| Formula | Symmetry | Case | Theory | Remark | Result |
|---|---|---|---|---|---|
| amorphous SiO2 with 4.1 OH per 100 Å² of surface | - | reaction O-H* + Ru(tmm)(CO)3 → O-Ru(CO)3(tmm·H)* (Ru(tmm)(CO)3 = tricarbonyl(trimethylenemethane)ruthenium) at a full inhibitor layer of 2,2,6,6-tetramethyl-3,5-heptanedione (enol) (bound by Hthd + OH* → C11H19O2* + H2O; 1.4 per nm²), cell footprint 1.45 nm², gas pressure set to 10 Pa | transition-state theory on rev-vdW-DF2//r²SCAN+rVV10 | not checked against measurements; an unconfirmed saddle; one patch of a glass that a learned potential made; the product can fall back, so it assumes a further step that takes 1 s; the reference layer relaxed to a lower form; the slab has a lower form; with estimated vibrations | common logarithm of the net per-site reaction rate in s⁻¹ at 150 °C, competition from other reactions ignored -24.6; common logarithm of the net per-site reaction rate in s⁻¹ at 250 °C, competition from other reactions ignored -22.6; common logarithm of the net per-site reaction rate in s⁻¹ at 350 °C, competition from other reactions ignored -21.3 |
| two-atom system of uncharged Be and P in free space | - | lowest-energy spin-unrestricted solution found | scalar-relativistic MP2 | unlike r2SCAN's | net number of unpaired electrons at 1.8 Å 3 |
| the reaction MoF6* + Si* → MoF5* + SiF* on Si-terminated Mo3Si(110) | - | - | RPBE//rev-vdW-DF2 | - | activation barrier from reactants adsorbed at infinite separation 1.11 eV |
| SiH(NMe2)3 adsorbed on bare Ir(111) | - | coverage 0.98 per nm², intact | vdW-DF2 | the same calculation in r2SCAN+rVV10 missed its lab check; at best metastable, as a reacted form is lower in r2SCAN+rVV10 | adsorption energy (negative if bound) -1.15 eV |
| formation of CrO(NH2)(OH)Cl2 from CrO2Cl2 and NH3 via gas-phase addition | - | - | PBE0-D3(BJ)//ωB97X-D3(BJ) | not checked against measurements | Δ‡H at 298 K (singlet PES, referenced to separated reactants) 128.5 kJ mol⁻¹ |
| amorphous MoO3 with 4.1 OH per nm² (a model of molybdenum's native oxide) | - | reaction C3H9OSi* + H2O → C3H10OSi + OH* at a full inhibitor layer of (dimethylamino)trimethylsilane (bound by SiMe3(NMe2) + H* → SiC3H9* + C2H7N; 2.7 per nm²), 1.46 nm² cell, gas at 10 Pa | transition-state theory on rev-vdW-DF2//r²SCAN+rVV10 | r2SCAN+rVV10 missed its lab check on layers' densities and losses; a higher saddle may lie on the way; one patch of a glass that a learned potential made; the loss may only thin the layer | common logarithm of the net per-site reaction rate in s⁻¹ at 150 °C, competition from other reactions ignored -1.5; common logarithm of the net per-site reaction rate in s⁻¹ at 250 °C, competition from other reactions ignored -1.1; common logarithm of the net per-site reaction rate in s⁻¹ at 350 °C, competition from other reactions ignored -0.8; common logarithm of the net per-site reaction rate in s⁻¹ at 450 °C, competition from other reactions ignored -0.5 |
| otherwise hydrogen-covered silicon (110) face | - | band of the bend of GeH bonded to Ge and two Si (2 modes per cell) at the reacting site after the step SiH2Cl2(g) → SiHCl2* + H* (at two bonded surface atoms (bare Ge and bare Ge)), cell area 1.3 nm² | DFT-PBEsol | the product may have lower forms | intensity-weighted average harmonic wavenumber 549 1/cm |
| the reaction Ru(CH3C(CH2)CHC(CH2)CH2)(EtCp)* → Ru(EtCp)* + CH3C(CH2)CHC(CH2)CH2* on Ru(10-15) | - | - | rev-vdW-DF2 | this method missed its lab check | forward activation barrier from the adsorbed reactant 0.15 eV |
| zinc-blende Si0.5Ge0.5 | - | copper incorporated on the silicon sublattice, an ordered alloy, charge -2, spin 1/2, about Cs symmetry, nucleus: Ge with 4 Si at 2.40 to 2.41 Å, 3.99 Å from the atom with the most spin, mean of 2 alike | DFT-HSE06 | the isotropic part lacks core polarization | ⁷³Ge hyperfine principal value A_1 (ordered by increasing magnitude) -7.08 MHz; ⁷³Ge principal hyperfine coupling constant of intermediate magnitude -7.30 MHz; largest-magnitude principal value of the ⁷³Ge hyperfine tensor -12.0 MHz |
| cubic Cu | Fm-3m | under uniaxial tension along [221], all other stress components relaxed | RPBE | not checked against measurements | engineering tensile strain at peak stress 6.9 % |
| wurtzite GaN with Sc on 33.3% of the cation sites | - | (0001) film at +1% biaxial strain, one quasi-random Ga32Sc16N48 cell | DFT-r2SCAN | not checked against measurements | a-axis lattice parameter 3.338 Å; unit-cell parameter c 5.152 Å |
| gaseous diethyl sulfide (Et2S) | - | C atom (bonded to 2 H, C and S; one of 2 alike), one molecule in free space | r²SCAN ΔSCF on r²SCAN+rVV10 geometries | - | binding energy E_b of the carbon 1s level with respect to the vacuum level on a scale anchored to one measured peak 291.08 eV; C 1s binding energy shift relative to C bonded to 4 H in gas-phase CH4 0.24 eV; initial-state contribution to the C 1s core-level shift relative to C bonded to 4 H in gas-phase CH4 1.32 eV; final-state contribution to the C 1s core-level shift relative to C bonded to 4 H in gas-phase CH4 -1.08 eV |
| OH-covered wurtzite CoO(0001) (5.7 bridging OH/nm²) as a model for the native oxide on Co | - | reaction O-H* + SiMe3(NMe2) → O-SiMe3* + HNMe2 (SiMe3(NMe2) = (dimethylamino)trimethylsilane), 1.40 nm² supercell | rev-vdW-DF2//r²SCAN+rVV10 | r2SCAN+rVV10 missed its lab check on barriers; a lower path may exist; the saddle may be that of another motion; this method nearly closes the oxide's gap | activation barrier relative to the adsorbed state 0.74 eV; transition-state energy relative to the separated reactants 0.06 eV |
| atomic C adlayer on Al-terminated Al3Ta(110) | - | surface cell area 1.4 nm² | r²SCAN+rVV10//rev-vdW-DF2 | not checked against measurements | average formation energy per adsorbate with respect to CH4 and H2 gases, 0.7 adsorbates/nm² 2.85 eV |
| a-SiO2 (1 OH per 6 Si, Si36O75H6 supercell) | - | one CO molecule, at the bottleneck of one simulation cell, within a ring of 6 Si and 6 O, centered 1.93 Å from the nearest atom of the unperturbed glass, shortest contact C···O 2.47 Å | transition-state theory on r²SCAN+rVV10 | not checked against measurements; the glass is a bond-switching model; uncertain by an order of magnitude or more; a real film may be far more permeable | log10(P in mol/m/s/Pa) for the given cell, dilute-gas regime, 25 °C -39.2; log10(P in mol/m/s/Pa) for the given cell, dilute-gas regime, 200 °C -30.6; log10(P in mol/m/s/Pa) for the given cell, dilute-gas regime, 400 °C -26.2 |
| amorphous ternary oxide containing gallium and zinc in a mole ratio of 1 to 1 | - | Ga atom (neighbours O at 1.81, 1.85 and 1.90 Å; H at 1.62 Å; nearest metal Zn at 3.00 Å; 1.62 Å from the defect) at an O vacancy holding one H (charge 0; as H on metal; the missing O was bonded to 2 Ga and 1 Zn; nearest metals Zn at 1.8 Å, Ga at 1.9 Å, Ga at 2.1 Å, Zn at 3.4 Å and Ga at 3.5 Å) | LAK on r²SCAN geometries | not checked against measurements; a learned potential made the glass; the isotropic part lacks core polarization; this form is never the stable one in HSE06 | isotropic hyperfine coupling a_iso of gallium-69 425 MHz; ⁶⁹Ga principal HFCC (smallest in magnitude) 405 MHz; ⁶⁹Ga hyperfine principal value (intermediate in magnitude) 406 MHz; principal value of A(⁶⁹Ga) with the largest magnitude 462 MHz |
| amorphous In-Ga-Zn oxide (In:Ga:Zn = 3:1:2) | - | nearest metal to an H on metal at an O vacancy holding two H (charge 0) | r²SCAN ΔSCF | not checked against measurements; a learned potential made the glass; some sites include a lasting rearrangement of the glass | In 3d binding energy minus its mean value in the defect-free film (averaged over 5 In sites) 0.04 eV; lowest shift in In 3d core-electron binding energy (ΔCEBE) among 5 indium sites, measured from the indium mean in the defect-free film -0.19 eV; In 3d core-level binding energy shift relative to the In average in the defect-free film (maximum over 5 sites where the atom is In) 0.22 eV; 1σ width of the In 3d core-level shift (CLS) distribution for the 5 sites where that species is In 0.17 eV |
| 5-atom In cluster on a free-standing MoS2 monolayer with 1/16 of the top-layer S atoms removed | - | putative global minimum, unreacted with the surface | DFT-PBEsol | the same calculation in r2SCAN+rVV10 missed its lab check | E_bind per atom, free-atom reference (positive = stable) 2.33 eV |
| wurtzite GaN | P63mc | copper incorporated on the gallium sublattice | DFT-r2SCAN | - | nearest-neighbour Cu–N distance, charge state +1 1.95 Å; Cu dopant offset from the lattice site at q = +1 0.01 Å; nearest-neighbour Cu–N distance, charge state 0 1.96 Å; Cu dopant offset from the lattice site at q = 0 0.05 Å; nearest-neighbour Cu–N distance, charge state -1 1.98 Å; Cu dopant offset from the lattice site at q = -1 0.03 Å |
| two-atom system of uncharged P and Ga in free space | - | lowest state found, E(AB) − E(A) − E(B) | scalar-relativistic CCSD(T) | not checked against measurements | two-body interaction energy at 0.5 Å separation 913.4 eV; two-body interaction energy at 0.6 Å separation 518.2 eV; two-body interaction energy at 0.7 Å separation 290.3 eV; two-body interaction energy at 0.8 Å separation 169.3 eV; two-body interaction energy at 0.9 Å separation 103.8 eV; two-body interaction energy at 1 Å separation 66.15 eV |
| the second transition state in the aqueous cleavage of the Ga-O bond of [Ga(OH)3-OSi(OH)3]⁻ (a cluster model of a silicate of Ga) by F⁻ | - | 3 further explicit waters, etchant at 1 mol/L, a path on which the metal first binds the new group; at this point: Ga-O breaks | B3LYP-D4/C-PCM | continuum solvation is poor at so high a charge | Ga–O distance to the leaving group 2.794 Å; imaginary frequency magnitude 80 1/cm |
| bimolecular oxidative-addition reaction between Ni(CO)3(g) and H2O(g) producing NiH(OH)(CO)3(g) | - | - | PBE0-D3(BJ)//ωB97X-D3(BJ) | the same calculation in ωB97M-V missed its lab check on transition metals' reaction enthalpies | ΔH_r(T = 298 K) 143.2 kJ mol⁻¹ |
| gaseous AsH2(OMe)⁺ | - | doublet, cation of: methoxyarsine | ωB97X-D3(BJ) | - | q_Hirshfeld(As) 0.65 e; partial charge (Hirshfeld) per terminal H on the central As 0.09 e; Hirshfeld fragment charge of CH3O 0.16 e; Hirshfeld spin population ρ_spin(As) 0.59; Hirshfeld spin on each terminal H bound directly to the central As 0.07; Hirshfeld spin population of the methoxide ligand 0.28 |
| TiO2:Sb,N (rutile, 1 Sb_Ti + 1 N_O in 8 f.u.) | - | lowest-energy ordering found, stress-free Imm2 structure, ideal rutile setting with a ≤ b | r²SCAN+rVV10 | not checked against measurements | cell length a 4.607 Å; unit cell parameter b 4.607 Å; c-axis length 2.986 Å; volume per formula unit 31.69 Å3; max(abs(α − 90°), abs(β − 90°), abs(γ − 90°)) 0.2 deg |
| loss of one H atom from adsorbed Mo(C2H5)Cl3 to the Mo(110) surface, leaving Mo(C2H4)Cl3* and H* | - | - | rev-vdW-DF2 | this method missed its lab check; a bond is so stretched that an adsorbate may be little more than its pieces | forward activation barrier from the adsorbed reactant 0.59 eV |
| amorphous indium gallium zinc oxide (In:Ga:Zn = 1:1:2 in atomic ratio) with interstitial oxygen | - | peroxo site, q = 0 geometry: d(O–Zn) = 2.01 Å, d(O–In) = 2.17 Å, d(O′–Zn) = 1.97 Å, d(O′–In) = 2.29 Å, E_F = E_C, vs. ½O2 | DD-PBE0 | a learned potential made the glass; not checked against measurements, and a related check on crystals missed; one site in one model; includes a lasting rearrangement of the glass | energy required to form the defect in charge state -2 -2.12 eV |
| monoclinic Ga2O3 | - | nitrogen interstitial, charge 0, spin 1/2, about C1 symmetry, nucleus: Ga with 1 N at 1.94 Å and 5 O at 1.95 to 2.15 Å, 1.94 Å from the atom with the most spin | DFT-HSE06 | - | nuclear quadrupole coupling constant (NQCC) of gallium-69 -26.7 MHz; asymmetry parameter of the electric-field-gradient (EFG) tensor 0.52; Voronoi spin population of the atom -0.002 electrons; s-projected spin magnetization within the atom's PAW sphere -0.006 electrons; integrated p spin density inside the atomic PAW sphere -0.006 electrons; d-orbital spin population in the atom's PAW sphere 0.003 electrons |
| Hf0.5Zr0.5O2 (polar orthorhombic Pca2₁) doped with Ga on 6.25% of the cation sublattice and charge-balanced by vacancies on 1.56% of O sites | - | one Hf15Zr15Ga2O63 quasi-random supercell as a single-domain (001) film, equibiaxial strain of -3%, Voigt axes set with 1 on the long axis and 3 on the polarization vector counted from the fluorite structure | DFT (LDA) | not checked against measurements | piezoelectric tensor component e31 0.16 C/m2; piezoelectric tensor component e32 -1.63 C/m2; piezoelectric tensor component e15 0.18 C/m2; piezoelectric tensor component e24 1.10 C/m2 |
| wurtzite AlN doped with Zr (12.5% of cation sites), charge-compensated by cation vacancies (4.17% of cation sites) | - | cell and ions relaxed to zero stress, single Al40Zr6N48 SQS cell | DFT-r2SCAN | the same calculation in r2SCAN+rVV10 missed its lab check | high-frequency dielectric constant perpendicular to the c axis 4.68; electronic contribution-only relative permittivity ε_∞,33, 3 ∥ c 4.86 |
| monoclinic HfO2 | - | tin incorporated on the hafnium sublattice, total magnetization (μB): 1 for q = -1, 0 for q = -2 | DD-r²SCAN | one charge is never the lowest (negative U); the host also self-traps holes; such values missed their lab check | E_em^vert (h⁺ capture, initial q = -2) 3.65 eV; vertical valence-band-to-defect transition energy, initial charge -1 6.06 eV |
| CuCl⁻ formation from gaseous CuCl(OH2) by electron-induced dipolar dissociation with loss of H2O⁺ | - | - | ωB97M-V//ωB97X-D3(BJ) | not checked against measurements | thermodynamic threshold (T = 0 K) 12.34 eV |
| Mg2Ir5B2As | P4/mbm | r2SCAN structure | r²SCAN + Boltzmann transport with a constant mean free path | this method missed its lab check; may not be converged; the bands' parts of the mean Hall coefficient nearly cancel, so unequal scattering could change even its sign; so anisotropic that a polycrystal's value can lie far from the mean | ordinary R_H at 295 K (H ∥ a, low-field limit, negative if electron-like) 2.08 ×10⁻¹⁰ m³/C; ordinary part of the weak-field Hall coefficient at 295 K for H//c (R_H < 0 if electron-like) -5.39 ×10⁻¹⁰ m³/C; orientationally averaged weak-field ordinary Hall coefficient at 295 K -0.408 ×10⁻¹⁰ m³/C |